Calculated properties

With r2SCAN, we obtain for Al₅Mn₂Ta in I4/mmm a Ta-site Vzz of -7.47 ×10²¹ V/m², an EFG asymmetry parameter η at the Ta site of 0.00, a size of the Ta NMR quadrupolar coupling CQ of 572 MHz, a Ta NQR frequency ν_NQR (highest line) of 123 MHz, a Mn-site Vzz of 4.35 ×10²¹ V/m² and an EFG asymmetry parameter η at the Mn site of 0.00. With r2SCAN, we obtain for Au₉Mg₂Mn in P4/mmm a Mg-site Vzz of -0.01 ×10²¹ V/m². With r2SCAN+rVV10, we obtain for Se₆Tl₂Y₂Zr in C2/m a Tl-site Vzz of -6.91 ×10²¹ V/m², an EFG asymmetry parameter η at the Tl site of 0.03, an Y-site Vzz of 0.58 ×10²¹ V/m², an EFG asymmetry parameter η at the Y site of 0.38, a Zr-site Vzz of -1.08 ×10²¹ V/m² and an EFG asymmetry parameter η at the Zr site of 0.51. Calculations on La2RuZn in P21/m with r2SCAN yield a Ru-site Vzz of -6.72 ×10²¹ V/m², an EFG asymmetry parameter η at the Ru site of 0.34, a size of the Ru NMR quadrupolar coupling CQ of 74.8 MHz, a Ru NQR frequency ν_NQR (highest line) of 21.9 MHz, a Zn-site Vzz of 3.94 ×10²¹ V/m² and an EFG asymmetry parameter η at the Zn site of 0.27. With r2SCAN, we obtain for SiO2 in R-3 a Si-site Vzz of -0.75 ×10²¹ V/m² and an EFG asymmetry parameter η at the Si site of 0.27. Calculations on As₂CaZr in R3m with r2SCAN yield a Ca-site Vzz of -2.07 ×10²¹ V/m², an EFG asymmetry parameter η at the Ca site of 0.00, a size of the Ca NMR quadrupolar coupling CQ of 2.04 MHz, a Ca NQR frequency ν_NQR (highest line) of 0.437 MHz, a Zr-site Vzz of -2.90 ×10²¹ V/m² and an EFG asymmetry parameter η at the Zr site of 0.00. With r2SCAN, we obtain for F₆SbSn in Fm3̄m a Sn-site Vzz of 0.00 ×10²¹ V/m², a Sb-site Vzz of 0.00 ×10²¹ V/m², a F-site Vzz of 14.2 ×10²¹ V/m² and an EFG asymmetry parameter η at the F site of 0.00. With r2SCAN, we obtain for Ca2PdSn8 in P4/mmm a Ca-site Vzz of 0.27 ×10²¹ V/m², an EFG asymmetry parameter η at the Ca site of 0.00, a size of the Ca NMR quadrupolar coupling CQ of 0.264 MHz and a Ca NQR frequency ν_NQR (highest line) of 0.057 MHz. With r2SCAN, we obtain for Bi₂Rh₃Te₂ in P2₁/c a Bi-site Vzz of 35.4 ×10²¹ V/m², an EFG asymmetry parameter η at the Bi site of 0.87, a size of the Bi NMR quadrupolar coupling CQ of 361 MHz, a Bi NQR frequency ν_NQR (highest line) of 56.4 MHz, a Te-site Vzz of -8.01 ×10²¹ V/m² and an EFG asymmetry parameter η at the Te site of 0.91. Calculations on B₂GeNb₄Sn in P6̄m2 with r2SCAN yield a Sn-site Vzz of -26.9 ×10²¹ V/m², an EFG asymmetry parameter η at the Sn site of 0.00, a Ge-site Vzz of -13.1 ×10²¹ V/m², an EFG asymmetry parameter η at the Ge site of 0.00, a size of the Ge NMR quadrupolar coupling CQ of 62.1 MHz and a Ge NQR frequency ν_NQR (highest line) of 10.4 MHz. With r2SCAN, we obtain for ZrAu5 in P-62m a Zr-site Vzz of 2.71 ×10²¹ V/m², an EFG asymmetry parameter η at the Zr site of 0.00, a size of the Zr NMR quadrupolar coupling CQ of 11.6 MHz and a Zr NQR frequency ν_NQR (highest line) of 3.47 MHz. With r2SCAN, we obtain for CoGaMg₂Sr in P4/mmm a Sr-site Vzz of -1.00 ×10²¹ V/m², an EFG asymmetry parameter η at the Sr site of 0.00, a size of the Sr NMR quadrupolar coupling CQ of 7.41 MHz, a Sr NQR frequency ν_NQR (highest line) of 1.24 MHz, a Mg-site Vzz of -3.17 ×10²¹ V/m² and an EFG asymmetry parameter η at the Mg site of 0.41.